Computed values

Experiment gives AgFeO2 (R-3m) a density of 6.39 g/cm³ (delafossite, single crystal, Berman balance in toluene). With r²SCAN, we obtain for delafossite AgFeO2 (space group R-3m) a mass density of 6.57 g/cm3, a formation energy with respect to competing phases of -6 meV/atom and a cohesive energy of 4.42 eV atom⁻¹.

With r²SCAN, we obtain for IrTaAs (space group Pnma) a mass density of 15.95 g/cm3, a formation energy with respect to competing phases of 358 meV/atom, a cohesive energy of 6.29 eV atom⁻¹ and a Fermi-level density of states of 0.70 per eV per atom.

With GGA-PBE, we obtain for TaLaO4 (space group P2/c) a mass density of 7.55 g/cm3, a formation energy with respect to competing phases of -48 meV/atom and a cohesive energy of 7.38 eV atom⁻¹.

With r²SCAN+rVV10, we obtain for PaNa2F7 (space group C2/c) a mass density of 5.23 g/cm3, a formation energy with respect to competing phases of -6 meV/atom and a cohesive energy of 5.24 eV atom⁻¹.

In experiments on Cu16Mg6Si7 (Fm-3m), the density is 5.57 g/cm³ (Th6Mn23 type). Calculations on Cu16Mg6Si7 (space group Fm-3m) with r²SCAN+rVV10 yield a mass density of 5.86 g/cm3, a formation energy with respect to competing phases of -14 meV/atom, a cohesive energy of 4.01 eV atom⁻¹ and a Fermi-level density of states of 0.19 per eV per atom.

With r²SCAN, we obtain for AuCo3N (space group Pm-3m) a mass density of 11.51 g/cm3, a formation energy with respect to competing phases of 23 meV/atom, a cohesive energy of 4.46 eV atom⁻¹ and a Fermi-level density of states of 0.36 per eV per atom.

With GGA-PBE, we obtain for Cr2Na2GeO6 (space group C2) a mass density of 4.25 g/cm3, a formation energy with respect to competing phases of 0 meV/atom and a cohesive energy of 4.86 eV atom⁻¹.

Calculations on Li3Cr2O5 (space group C2) with r²SCAN yield a mass density of 4.04 g/cm3, a formation energy with respect to competing phases of 20 meV/atom and a cohesive energy of 4.91 eV atom⁻¹.

With r²SCAN+U+rVV10, we obtain for Mn2PbO4 (space group P2_1/m) a mass density of 6.76 g/cm3 and a formation energy with respect to competing phases of 51 meV/atom.

With r²SCAN, we obtain for NiMg8Ce (space group Immm) a mass density of 2.86 g/cm3, a formation energy with respect to competing phases of 54 meV/atom, a cohesive energy of 2.27 eV atom⁻¹ and a Fermi-level density of states of 0.58 per eV per atom.

When LaTl2Br5 (Pnma) is measured, the density is 5.98 g/cm³ (single crystal, Ce-doped). Calculations on LaTl2Br5 (space group Pnma) with rev-vdW-DF2 yield a mass density of 6.05 g/cm3 and a formation energy with respect to competing phases of -29 meV/atom.

Calculations on C3NI (space group P2_1/m) with r²SCAN+D4 yield a mass density of 2.76 g/cm3 and a formation energy with respect to competing phases of 857 meV/atom.

Calculations on Ag3CoCl8 (space group R-3) with r²SCAN+U yield a mass density of 3.64 g/cm3 and a formation energy with respect to competing phases of 22 meV/atom.

With r²SCAN, we obtain for CsCr5Te4Se4 (space group C2/m) a mass density of 5.65 g/cm3, a formation energy with respect to competing phases of 27 meV/atom, a cohesive energy of 3.42 eV atom⁻¹ and a Fermi-level density of states of 0.17 per eV per atom.

With r²SCAN+rVV10, we obtain for Eu2H3S3Cl (space group Pm) a mass density of 3.94 g/cm3 and a cohesive energy of 3.81 eV atom⁻¹.

Calculations on SnKSb (space group P6_3mc) with r²SCAN+rVV10 yield a mass density of 4.26 g/cm3, a formation energy with respect to competing phases of 28 meV/atom and a cohesive energy of 2.80 eV atom⁻¹.